Simulation summary

According to DFT-HSE06, Al3PSb2 (I-4m2) (at 3 GPa) has a calculated band gap of 1.50 eV.

At the DFT-PBEsol level, TaNb₃P₂N₂ (No. 8) shows a calculated band gap of 0.00 eV.

According to DFT-HSE06, Ca₂Rh₃Ni intermetallic (No. 166) (-2% [11̄00] uniaxial strain) has a density of states within about 0.2 eV of the Fermi level of 0.576 states/eV per atom, an energy relative to the unstrained cell of 3.171 meV/atom and a uniaxial stress, positive in tension of -3.064 GPa.

According to r2SCAN+D3(BJ), Si₂STeSe₂ (No. 8) has a highest zone-centre vibration of the computed cell of 547.1 cm⁻¹ and an energy of mixing from Si2SSe3 and Si2STe3 in the Cm structure of 10.05 meV/atom.